Simulation summary

When Cl⁻ formation from gaseous MoF3Cl by electron-induced ion-pair dissociation, leaving MoF3⁺ is calculated with PBE0-D3(BJ)//ωB97X-D3(BJ) (remark: not checked against measurements), the thermochemical threshold energy at 0 K is 9.33 eV.
When the gas-phase dissociative electron attachment e⁻ + Ru(EtCp)Me → Ru(EtCp)⁻ + CH3 is calculated with r2SCAN-D4//ωB97X-D3(BJ) (remark: not checked against measurements; a ground state's spin is unsure), the thermochemical threshold energy at 0 K is 2.28 eV.
When the gas-phase dissociative ionization e⁻ + iPrNH2 → NHiPr + H⁺ + 2 e⁻ (parent molecule: isopropylamine) is calculated with CCSD(T)//ωB97X-D3(BJ), the thermochemical threshold energy at 0 K is 17.86 eV.
When the gas-phase electron–MoF2Cl3 collision process yielding the MoFCl3⁺ fragment ion, a neutral F atom and 2 free electrons is calculated with r2SCAN-D4//ωB97X-D3(BJ) (remark: not checked against measurements), the thermochemical threshold energy at 0 K is 12.55 eV.